Simulation summary

With r2SCAN, we obtain for one impact of a neutral 50 eV Kr atom on clean Si(100) (p(2×2), buckled dimers) (perpendicular incidence, nominal impact point 0.1 Å from the topmost Si, incidence axis 0.10 Å from Si in the top layer and 1.82 Å from Si 1.4 Å below that layer, Ts = 0 K) (remark: not checked against measurements; the slab is thin for this impact; not converged with the k-mesh; one trajectory, not a mean) an irreversible energy change: relaxed slab with the Kr and all ejecta at rest, over the untouched slab and the free projectile of 12.81 eV.